| Formula | Symmetry | System | Theory | Remark | Result |
|---|---|---|---|---|---|
| dimerized Si(100) (2×1) fully covered by OH/H pairs, one per dimer, with the OH groups in line along one side of the row | - | Al atom (in AlCl; bonded to Cl, and to 2 O of the surface) of the adsorbed product of the step O-H* + O-AlCl2* → (O)2AlCl* + HCl (earlier: AlCl3 monomer binds at O-H and loses Cl as HCl), adsorbate coverage of 0.85 per nm² | HSE06 ΔSCF on r2SCAN+rVV10 geometries | its lab check passed, but had no case like this; its calibration, in a metal, may not carry over; the product may have lower forms | Al 2p3/2 XPS peak position on a binding-energy scale zeroed at the adsorbate-free surface's vacuum level and calibrated with one measured line 79.90 eV |
| hydroxylated monoclinic ZrO2(-111), with 4.5 bridging OH per nm² | - | reaction butanal → C4H8O* (in which its C bonds to the surface's O), 1.33 nm² cell | r2SCAN+rVV10 | - | final-state (FS) bond length of the new C–O bond 1.49 Å |
| amorphous In-Ga-Zn oxide (In:Ga:Zn = 3:1:1) | - | O atom (neighbours In at 2.10 Å (which has 4 O), In at 2.24 Å (6 O), In at 2.44 Å (6 O), In at 2.46 Å (6 O); 3.37 Å from the defect) at an O vacancy (charge +1; the missing O was bonded to 4 In; nearest metals In at 2.1 Å, In at 2.2 Å, In at 2.6 Å, In at 2.6 Å and In at 3.7 Å) | HSE06 on r2SCAN geometries | a learned potential made the glass; the structure isn't a minimum in HSE06; it may ionize in a larger cell; this form is never the stable one in HSE06 | s-like net spin within the atom's PAW radius 0.005 electrons; p spin population ρp inside the atom's PAW sphere 0.051 electrons |
| tetragonal Rh2CaGe2 | I4/mmm | - | RPBE + Boltzmann transport | the same calculation in r2SCAN missed its lab check | ρph along the a axis at 295 K 18.6 μΩ·cm; electron-phonon resistivity at 295 K along [001] 10.3 μΩ·cm; orientationally averaged phonon-limited resistivity at 295 K 14.6 μΩ·cm |
| bixbyite In2O3 | Ia-3 | Sn on In's site next to interstitial O, charge +1, on the In site with 6 O at 2.13 to 2.23 Å | DFT-r2SCAN | - | net Bader charge of one oxygen atom located 1.0 Å from the centre of the defect -0.71 e; net Bader charge of one oxygen atom located 2.1 Å from the centre of the defect -0.72 e; average Bader charge of 3 O atoms 2.2 Å from the defect center -1.29 e; net Bader charge of one oxygen atom located 2.4 Å from the centre of the defect -1.29 e; net Bader charge of one oxygen atom located 3.0 Å from the centre of the defect -1.28 e; net Bader charge of one indium atom located 3.1 Å from the centre of the defect 1.94 e |
| monoclinic ZrTe3 | P2_1/m | r²SCAN geometry, b < a < c setting | LAK | without dispersion, so weakly bound layers or chains may lie too far apart | average carrier speed at the Fermi level 5.16 ×10⁵ m/s |
| 2H-WSe2 | P6_3/mmc | complex of a Se vacancy defect and O on the Se site, 2H polytype, at the measured lattice, charge 0, atom: O with 3 W at 2.05 Å, part of the defect | HSE06 ΔSCF on r2SCAN geometries | such values missed their lab check | O 1s BE shift referenced to the oxygen-on-selenium defect with charge 0 -0.01 eV |
| initially bare amorphous InGaZnO4, after replacing 3.4 O per nm² by 2 Br each | - | 1.16 nm² cell | r2SCAN+rVV10 | a rebuilt layer, which a real surface needn't reach; one patch of a glass that a learned potential made | broken back-bond count per simulation cell 2 |
| one Ti adatom on freestanding perfect 1H-MoS2 monolayer with the in-plane lattice expanded by 4% biaxially | - | transition state for permeation through the layer | r2SCAN+rVV10 | - | distance of the atom from the monolayer mid-plane 0.59 Å; Bader effective charge of Ti, positive for electron loss 1.46 e; m_Hirshfeld(Ti) 0.10 μB; total magnetization 2 μB; d_min(Ti–S) 2.29 Å; d_min(Ti–Mo) 2.42 Å |
| an isolated pair of neutral Cr and Ta atoms | - | lowest electronic state found, classical scattering by the repulsive part of the potential, by centre-of-mass energy | scalar-relativistic CCSD(T) | not checked against measurements; less sure, as one determinant describes the pair poorly | momentum-transfer cross section at 100 eV 3.78 Å²; momentum-transfer cross section at 300 eV 2.53 Å²; momentum-transfer cross section at 1000 eV 1.49 Å²; momentum-transfer cross section at 3000 eV 0.816 Å² |
| OH/NH-terminated β-Si3N4(0001) (6.0 OH nm⁻², 6.0 NH nm⁻²) | - | band of the bend of NH bonded to two Si (mixed with the torsion of OH bonded to Si; bend of OH bonded to Si; the lower in wavenumber of 2 such; 9 modes per cell), slab model with a cell area of 1.5 nm² | r2SCAN+rVV10 | not checked against measurements | out-of-plane IR intensity per cell 15 km/mol |
| beta-Ga2O3 | - | complex of H in an interstitial position and In on the Ga site, charge +1, at a 6-fold site of Ga, C1 symmetry, atom: the defect's H, with 1 O as neighbours | DFT-r2SCAN | - | H···O distance to the nearest acceptor that the O–H bond points toward 1.74 Å; R(O···O) to the nearest acceptor faced by the O–H group 2.71 Å; angle at H between the donor O and the nearest acceptor (O) that the O-H group faces 164 deg |
| oxygen vacancy (V_O) close to the interface between amorphous HfO2 and amorphous Al2O3 | - | z = 0.5 Å into a-HfO2 (z = 0 at interface 2), bonding neighbors: 1 Al, 3 Hf | DFT-r2SCAN | one site in one model; a metastable level in HSE06; not converged with the cell's size; a lower structure may be missing; the same calculation in HSE06 missed its lab check | E(+2/+1) − EV, with EV of amorphous HfO2 3.50 eV |
| ZnO | - | Au on the Zn site, 1×10²⁰ cm⁻³ defects in the -1 charge state, Au displaced from the lattice site on relaxation, without phonon–carrier scattering | PBEsol (partly with r2SCAN force constants) + T-matrix and Boltzmann transport | the same calculation in r2SCAN missed its lab check on dopants that give free carriers; the defect's scattering is probably a little low | mean inverse phonon lifetime at 1.5 THz from defect-induced force-constant changes alone 4.3 ns⁻¹; mean inverse phonon lifetime at 2 THz from defect-induced force-constant changes alone 31 ns⁻¹; mean inverse phonon lifetime at 3 THz from defect-induced force-constant changes alone 61 ns⁻¹; mean inverse phonon lifetime at 4 THz from defect-induced force-constant changes alone 63 ns⁻¹ |
| TiF adsorbed on the Si-terminated C54-TiSi2(111) surface precovered with 8.8 Si atoms/nm² | - | periodic surface cell of 1.36 square nanometres | rev-vdW-DF2 | - | nearest-neighbour Ti_ads–Si_surf distance 2.49 Å; shortest Ti(adsorbate)–Ti(surface) bond length 3.24 Å; titanium–fluorine bond length in the adsorbate 1.78 Å |
| a-Al3O3N | - | reaction Al-N + H2O → Al-OH + H-N of one molecule with one Al-N bond, at one 1.82 Å bond picked as typical, with the attacked Al bonded to 2 O and 2 N, and the leaving N to 4 Al at angles of 106°, 115° and 127° to the bond, with the molecule beside it, before it reacts | r2SCAN+rVV10 | a learned potential made the glass; other bonds change too | distance of the departing nitrogen atom from the attacked aluminum atom 1.80 Å; separation between the Al under attack and the incoming molecule's O 3.39 Å; separation between the incoming molecule's O and the transferred H 1.02 Å; separation between the departing nitrogen and the hydrogen being transferred 3.28 Å |